- dissociation of adsorbed SiClCH₃ into adsorbed SiCH₃ and an adsorbed Cl atom on Si-terminated IrSi(011) (axes b < a < c): rev-vdW-DF2 d(Si–Cl) at the transition state for the bond being cleaved 3.44 Å, magnitude of the imaginary vibrational wavenumber at the saddle point, slab kept rigid 102 cm⁻¹, net QTAIM charge on the adsorbate in the transition state 0.46 e, ZPE correction to the forward barrier -0.02 eV
- perovskite SrZrO3, (110) film at -2% biaxial strain, space group Pnma: r²SCAN+rVV10 (remark: not checked against measurements) average Sr bond length 2.627 Å, d_min of Sr bonds 2.462 Å, effective coordination number of Sr 7.6, maximum displacement of strontium atoms from their ideal sites 0.23 Å, average Zr bond length 2.086 Å, d_min of Zr bonds 2.065 Å
- amorphous In-Ga-Zn-O (In:Ga:Zn = 1:1:2), O vacancy (charge +1; the missing O was bonded to 2 In and 1 Ga; nearest metals Ga at 1.8 Å, In at 2.2 Å, In at 2.2 Å, Ga at 3.3 Å and Ga at 3.5 Å): LAK on r²SCAN geometries (remark: not checked against measurements; a learned potential made the glass; it may ionize in a larger cell; this form is never the stable one in HSE06) RMS field spread σB of the whole In, Ga and H EPR hyperfine pattern about its center of gravity 92.4 mT, square root of the second central moment of the full EPR spectrum due to In, Ga and H hyperfine interactions without the nucleus contributing most 48.1 mT, participation ratio P of the spin distribution (~160-atom cell, whole cell = 1) 0.087
- gas-phase reaction ZnMe(NiPr2) → ZnHMe + iPrN=CMe2: ωB97M(2)//PBE0-D3(BJ) (remark: not checked against measurements) HTS − H_reactants at 298 K, single step 166.3 kJ/mol
- gas-phase ion-pair process e⁻ + AlH₂(OH) → AlH₂⁺ + OH⁻ + e⁻: B2GP-PLYP-D3(BJ)//ωB97X-D3(BJ) (remark: not checked against measurements) thermodynamic energy threshold E_thr at 0 K 10.85 eV
- AuSn2 in Pbca, r2SCAN structure, axes a < b < c: HSE06 G/A (ballistic) across (111) 0.292 ×10¹⁵ S/m²
- purple gold in Fm-3m: r²SCAN + defect scattering theory (remark: not checked against measurements; spin-orbit coupling would change it) dilute-limit residual resistivity increase per at.% of excess Au, off-stoichiometry accommodated by Au antisites on the Al sublattice 5.17 uOhm cm, dilute-limit residual resistivity increase per at.% of excess Al, off-stoichiometry accommodated by Al antisites on the Au sublattice 2.38 uOhm cm
- SiOCH model surface of methylated a-SiO₂ (2.8 Si-CH₃/nm², 1.4 OH/nm²), reaction O-H* + Ru(cymene)(chd) → O-Ru(cymene)(chd·H)* (Ru(cymene)(chd) = (1,3-cyclohexadiene)(p-cymene)ruthenium) at a full inhibitor layer of acetic acid (bound by AcOH + OH* → C2H3O2* + H2O; 0.7 per nm²), 1.45 nm² supercell, gas pressure 10 Pa: transition-state theory on HSE06-D3(BJ)//r²SCAN+rVV10 (remark: not checked against measurements; from a constrained structure, not a true saddle; one patch of a glass that a learned potential made; the slab may have a lower form; with estimated vibrations) Arrhenius activation energy Ea with the adsorbed state as initial state, T = 250 °C 2.10 eV, base-10 logarithm of the unimolecular rate constant from the adsorbed state in s⁻¹ at 250 °C -8.4, log kb (base 10, backward reaction, s⁻¹) at 250 °C -0.1, log10 of the forward turnover frequency in s⁻¹ at 250 °C, neglecting the reverse reaction -15.8
- a-InGaZnO₄ (cooling rate 3 K/ps), O atom (neighbours Ga at 1.87 Å (which has 5 O), Zn at 2.05 Å (4 O), In at 2.14 Å (6 O), Zn at 2.17 Å (5 O); 3.65 Å from the defect) at interstitial H (charge -1; as H on metal; nearest metals In at 1.9 Å, Zn at 1.9 Å, Zn at 2.5 Å, In at 3.2 Å and In at 3.3 Å): HSE06 ΔSCF on r²SCAN geometries (remark: not checked against measurements; a learned potential made the glass; usually not the lowest form at this charge; includes a lasting rearrangement of the glass; without the cell's charged background, about 0.2 eV higher per unit of positive charge) O 1s core-level binding energy shift relative to the O average in the defect-free film -0.85 eV
- gaseous TiF2(NMe2)2⁺, doublet, cation of: bis(dimethylamido)difluorotitanium: ωB97X-D3(BJ) minimum Hirshfeld fragment spin population ρs among the NMe₂ ligands 0.33, highest dimethylamido-group spin population (Hirshfeld) 0.84
- SiH₂I₂ adsorbed on 4H-SiC(0001) with monolayer OH termination of the top Si atoms, undissociated, 1.02 molecules/nm²: r²SCAN+rVV10 (remark: an idealized termination) E_def,surf 0.01 eV, deformation energy of the adsorbate 0.00 eV, interaction energy of the strained adsorbate and surface in the distortion/interaction analysis -0.41 eV, non-local van der Waals contribution to the adsorption energy -0.30 eV, adsorption-induced change in zero-point energy 0.01 eV, ω_max of the adsorbate (harmonic) 2261 cm⁻¹
- dissociative ionization of gaseous MnH(CO)₄ into Mn(CO)₄ + H⁺ + 2 e⁻ by electron impact: PBE0-D3(BJ)//ωB97X-D3(BJ) (remark: not checked against measurements; a ground state's spin is unsure) thermodynamic energy threshold E_thr at 0 K 16.21 eV